DFT results

SrAgAl2Si (space group Imm2), (010) surface, 6.6 Å film; DFT (r2SCAN); electronic DOS in a window of about ±0.2 eV centered on the Fermi energy 0.407 states/eV per atom
BaAg2Sn2 (space group I4/mmm), (100) surface, 4.8 Å film; DFT (r2SCAN); electronic DOS in a window of about ±0.2 eV centered on the Fermi energy 0.816 states/eV per atom
Y$_3$Zn$_2$Si$_4$ (space group C2/m, No. 12); r²SCAN+D3(BJ); electronic DOS in a window of about ±0.2 eV centered on the Fermi energy 0.286 states/eV per atom
TaNb$_2$C$_2$(11$\bar{2}$0) slab (space group R$\bar{3}$m, No. 166), 6.3 Å thick film; DFT (PBEsol); electronic DOS in a window of about ±0.2 eV centered on the Fermi energy 0.737 states/eV per atom
TaNbNi(110) slab (space group Fmmm, No. 69), 8.4 Å thick film; DFT (r2SCAN); electronic DOS in a window of about ±0.2 eV centered on the Fermi energy 0.968 states/eV per atom
SrNi$_2$Si$_2$N(100) slab (space group I4/mmm, No. 139), 9.5 Å thick film; hybrid DFT (HSE06); electronic DOS in a window of about ±0.2 eV centered on the Fermi energy 0.346 states/eV per atom
Pt$_2$AuSn$_4$, (0001)-cut slab, thickness t ≈ 9 Å (ordered-cell indices), Ge substitution at the outermost Sn sites; MVS (remark: doubtful); electronic DOS in a window of about ±0.2 eV centered on the Fermi energy 0.563 states/eV per atom
ScHfIr$_2$(110) slab (space group P4/mmm, No. 123), 6.6 Å thick film; hybrid DFT (HSE06); electronic DOS in a window of about ±0.2 eV centered on the Fermi energy 0.498 states/eV per atom
MgHfZrAg (space group P4mm, No. 99); DFT (r2SCAN); electronic DOS in a window of about ±0.2 eV centered on the Fermi energy 0.395 states/eV per atom; average electron speed at the Fermi level 5.008 10⁵ m/s
tetragonal GeP (space group I4mm), (110) surface, 10.0 Å film; r²SCAN+D3(BJ); electronic DOS in a window of about ±0.2 eV centered on the Fermi energy 0.327 states/eV per atom
rock-salt scandium monoselenide(110) slab (space group Fm$\bar{3}$m, No. 225), 3.8 Å thick film; r²SCAN+D3(BJ); electronic DOS in a window of about ±0.2 eV centered on the Fermi energy 0.947 states/eV per atom
HfNi$_2$Si$_2$(100) slab (space group I4/mmm, No. 139), 3.7 Å thick film; DFT (PBEsol); electronic DOS in a window of about ±0.2 eV centered on the Fermi energy 0.613 states/eV per atom